Calculations on the (041) BaCd₄Ge₂ surface [Cmmm, No. 65] with r2SCAN yield a work function of 3.32 eV.